Simulation summary

- orthorhombic Ti$_3$Co in Pnma, No. 62: r2SCAN zz component of the Co electric-field-gradient tensor in its principal axis system 8.82 ×10²¹ V/m², quadrupole asymmetry parameter for cobalt 0.01, absolute value of eQV_zz/h at the cobalt nucleus 89.5 MHz, Co NQR frequency ν$_{NQR}$ (highest line) 19.2 MHz
- D022-ScAl$_3$ in I4/mmm, No. 139: r2SCAN zz component of the Sc electric-field-gradient tensor in its principal axis system -1.01 ×10²¹ V/m², quadrupole asymmetry parameter for scandium 0.00, absolute value of eQV_zz/h at the scandium nucleus 5.38 MHz, Sc NQR frequency ν$_{NQR}$ (highest line) 1.15 MHz
- Zr8Si in I4/mmm: r2SCAN zz component of the Si electric-field-gradient tensor in its principal axis system -1.09 ×10²¹ V/m², quadrupole asymmetry parameter for silicon 0.00
- MgZn2As2 in P-3m1: r2SCAN zz component of the Mg electric-field-gradient tensor in its principal axis system 0.114 ×10²¹ V/m², quadrupole asymmetry parameter for magnesium 0.00, absolute value of eQV_zz/h at the magnesium nucleus 0.547 MHz, Mg NQR frequency ν$_{NQR}$ (highest line) 0.164 MHz, zz component of the Zn electric-field-gradient tensor in its principal axis system 0.57 ×10²¹ V/m², quadrupole asymmetry parameter for zinc 0.00
- La3O2F5 in Pnma: r2SCAN zz component of the O electric-field-gradient tensor in its principal axis system 0.67 ×10²¹ V/m², quadrupole asymmetry parameter for oxygen 0.85, absolute value of eQV_zz/h at the oxygen nucleus 0.416 MHz, O NQR frequency ν$_{NQR}$ (highest line) 0.113 MHz
- monoclinic LaZnInSe$_3$ in P2$_1$/m, No. 11: r²SCAN+rVV10 zz component of the La electric-field-gradient tensor in its principal axis system -7.16 ×10²¹ V/m², quadrupole asymmetry parameter for lanthanum 0.53, absolute value of eQV_zz/h at the lanthanum nucleus 35.7 MHz, La NQR frequency ν$_{NQR}$ (highest line) 7.42 MHz, zz component of the Zn electric-field-gradient tensor in its principal axis system 2.27 ×10²¹ V/m², quadrupole asymmetry parameter for zinc 0.28
- monoclinic Rb$_2$CaSn$_2$Se$_4$ in C2/m, No. 12: r²SCAN+rVV10 zz component of the Rb electric-field-gradient tensor in its principal axis system -3.63 ×10²¹ V/m², quadrupole asymmetry parameter for rubidium 0.50, absolute value of eQV_zz/h at the rubidium nucleus 11.7 MHz, Rb NQR frequency ν$_{NQR}$ (highest line) 6.09 MHz, zz component of the Ca electric-field-gradient tensor in its principal axis system 0.56 ×10²¹ V/m², quadrupole asymmetry parameter for calcium 0.95
- cubic TaCo$_4$Zn in F$\bar{4}$3m, No. 216: r2SCAN zz component of the Ta electric-field-gradient tensor in its principal axis system 0.00 ×10²¹ V/m², zz component of the Co electric-field-gradient tensor in its principal axis system -5.05 ×10²¹ V/m², quadrupole asymmetry parameter for cobalt 0.00, absolute value of eQV_zz/h at the cobalt nucleus 51.3 MHz, Co NQR frequency ν$_{NQR}$ (highest line) 11.0 MHz, zz component of the Zn electric-field-gradient tensor in its principal axis system 0.00 ×10²¹ V/m²
- monoclinic Mg$_2$Ag$_2$Au$_3$ in C2/m, No. 12: r2SCAN zz component of the Mg electric-field-gradient tensor in its principal axis system 0.28 ×10²¹ V/m², quadrupole asymmetry parameter for magnesium 0.39, absolute value of eQV_zz/h at the magnesium nucleus 1.33 MHz, Mg NQR frequency ν$_{NQR}$ (highest line) 0.387 MHz, zz component of the Ag electric-field-gradient tensor in its principal axis system 3.77 ×10²¹ V/m², quadrupole asymmetry parameter for silver 0.21
- orthorhombic La$_3$As$_2$O in Pnma, No. 62: r²SCAN+rVV10 zz component of the O electric-field-gradient tensor in its principal axis system 0.62 ×10²¹ V/m², quadrupole asymmetry parameter for oxygen 0.48, absolute value of eQV_zz/h at the oxygen nucleus 0.382 MHz, O NQR frequency ν$_{NQR}$ (highest line) 0.110 MHz
- orthorhombic ScGa$_3$Al$_2$ in Cmmm, No. 65: r2SCAN zz component of the Sc electric-field-gradient tensor in its principal axis system 0.22 ×10²¹ V/m², quadrupole asymmetry parameter for scandium 0.14, absolute value of eQV_zz/h at the scandium nucleus 1.16 MHz, Sc NQR frequency ν$_{NQR}$ (highest line) 0.249 MHz, zz component of the Al electric-field-gradient tensor in its principal axis system 0.81 ×10²¹ V/m², quadrupole asymmetry parameter for aluminum 0.74
- trigonal Mn$_2$RuTe$_6$ in P$\bar{3}$1m, No. 162: r²SCAN+rVV10 zz component of the Mn electric-field-gradient tensor in its principal axis system 0.05 ×10²¹ V/m², quadrupole asymmetry parameter for manganese 0.00, absolute value of eQV_zz/h at the manganese nucleus 0.410 MHz, Mn NQR frequency ν$_{NQR}$ (highest line) 0.123 MHz, zz component of the Ru electric-field-gradient tensor in its principal axis system 0.68 ×10²¹ V/m², quadrupole asymmetry parameter for ruthenium 0.00
- trigonal TlSb$_3$F$_{18}$ in P$\bar{3}$, No. 147: r²SCAN+rVV10 zz component of the Tl electric-field-gradient tensor in its principal axis system -9.51 ×10²¹ V/m², quadrupole asymmetry parameter for thallium 0.00, zz component of the Sb electric-field-gradient tensor in its principal axis system 5.13 ×10²¹ V/m², quadrupole asymmetry parameter for antimony 0.94, absolute value of eQV_zz/h at the antimony nucleus 67.3 MHz, Sb NQR frequency ν$_{NQR}$ (highest line) 18.0 MHz
- K2MgHf2Te6 in C2/m: r²SCAN+rVV10 zz component of the K electric-field-gradient tensor in its principal axis system -1.13 ×10²¹ V/m², quadrupole asymmetry parameter for potassium 0.03, absolute value of eQV_zz/h at the potassium nucleus 1.64 MHz, K NQR frequency ν$_{NQR}$ (highest line) 0.822 MHz, zz component of the Mg electric-field-gradient tensor in its principal axis system -0.30 ×10²¹ V/m², quadrupole asymmetry parameter for magnesium 0.05
- hexagonal HfZrAu$_2$Ga$_2$ in P$\bar{6}$m2, No. 187: r2SCAN zz component of the Hf electric-field-gradient tensor in its principal axis system -17.9 ×10²¹ V/m², quadrupole asymmetry parameter for hafnium 0.00, absolute value of eQV_zz/h at the hafnium nucleus 1462 MHz, Hf NQR frequency ν$_{NQR}$ (highest line) 313 MHz, zz component of the Zr electric-field-gradient tensor in its principal axis system -4.96 ×10²¹ V/m², quadrupole asymmetry parameter for zirconium 0.00
- tetragonal Ba$_2$Pt$_4$Ge$_3$As in P$\bar{4}$m2, No. 115: r2SCAN zz component of the Ba electric-field-gradient tensor in its principal axis system 1.44 ×10²¹ V/m², quadrupole asymmetry parameter for barium 0.72, absolute value of eQV_zz/h at the barium nucleus 8.22 MHz, Ba NQR frequency ν$_{NQR}$ (highest line) 4.45 MHz, zz component of the As electric-field-gradient tensor in its principal axis system -10.3 ×10²¹ V/m², quadrupole asymmetry parameter for arsenic 0.00
- trigonal EuAl$_2$Ge$_2$ in P$\bar{3}$m1, No. 164: r2SCAN zz component of the Eu electric-field-gradient tensor in its principal axis system -0.14 ×10²¹ V/m², quadrupole asymmetry parameter for europium 0.00, absolute value of eQV_zz/h at the europium nucleus 3.13 MHz, Eu NQR frequency ν$_{NQR}$ (highest line) 0.939 MHz, zz component of the Al electric-field-gradient tensor in its principal axis system -0.04 ×10²¹ V/m², quadrupole asymmetry parameter for aluminum 0.00
- CsTlTiCl6 in P312: r²SCAN+rVV10 zz component of the Ti electric-field-gradient tensor in its principal axis system -0.18 ×10²¹ V/m², quadrupole asymmetry parameter for titanium 0.00, absolute value of eQV_zz/h at the titanium nucleus 1.08 MHz, Ti NQR frequency ν$_{NQR}$ (highest line) 0.231 MHz, zz component of the Cl electric-field-gradient tensor in its principal axis system 8.22 ×10²¹ V/m², quadrupole asymmetry parameter for chlorine 0.37
- BaSrS2 in P63/mmc: r²SCAN+rVV10 zz component of the Ba electric-field-gradient tensor in its principal axis system -9.29 ×10²¹ V/m², quadrupole asymmetry parameter for barium 0.00, absolute value of eQV_zz/h at the barium nucleus 53.0 MHz, Ba NQR frequency ν$_{NQR}$ (highest line) 26.5 MHz, zz component of the Sr electric-field-gradient tensor in its principal axis system 0.58 ×10²¹ V/m², quadrupole asymmetry parameter for strontium 0.00
- tetragonal SrMnCoAs$_2$ in I$\bar{4}$m2, No. 119: r2SCAN zz component of the As electric-field-gradient tensor in its principal axis system -7.09 ×10²¹ V/m², quadrupole asymmetry parameter for arsenic 0.34, absolute value of eQV_zz/h at the arsenic nucleus 53.3 MHz, As NQR frequency ν$_{NQR}$ (highest line) 27.1 MHz
- orthorhombic NaCuNpSe$_3$ in Cmcm, No. 63: r2SCAN zz component of the Na electric-field-gradient tensor in its principal axis system -0.25 ×10²¹ V/m², quadrupole asymmetry parameter for sodium 0.79, absolute value of eQV_zz/h at the sodium nucleus 0.639 MHz, Na NQR frequency ν$_{NQR}$ (highest line) 0.351 MHz, zz component of the Cu electric-field-gradient tensor in its principal axis system -0.49 ×10²¹ V/m², quadrupole asymmetry parameter for copper 0.72
- C9H11BrN2O4 in P21: r²SCAN+rVV10 zz component of the Br electric-field-gradient tensor in its principal axis system 6.59 ×10²¹ V/m², quadrupole asymmetry parameter for bromine 0.54, absolute value of eQV_zz/h at the bromine nucleus 49.2 MHz, Br NQR frequency ν$_{NQR}$ (highest line) 25.8 MHz
- Y2Zn2Ga in Cmmm: r2SCAN zz component of the Ga electric-field-gradient tensor in its principal axis system 5.93 ×10²¹ V/m², quadrupole asymmetry parameter for gallium 0.75, absolute value of eQV_zz/h at the gallium nucleus 24.5 MHz, Ga NQR frequency ν$_{NQR}$ (highest line) 13.4 MHz
- monoclinic InIrCl$_6$ in C2, No. 5: r²SCAN+rVV10 zz component of the In electric-field-gradient tensor in its principal axis system 4.05 ×10²¹ V/m², quadrupole asymmetry parameter for indium 0.20, absolute value of eQV_zz/h at the indium nucleus 75.5 MHz, In NQR frequency ν$_{NQR}$ (highest line) 12.5 MHz